According to r²SCAN, In4AlN2P3 (space group R3m) has a V/N of 20.3 Å³/atom.

At the PET-OMAD-S (machine-learned potential) level, MgCd2Hg2S5 (space group Imm2) (remark: without LO-TO splitting) shows a maximum zone-center phonon frequency (no LO-TO splitting) of 348 cm⁻¹.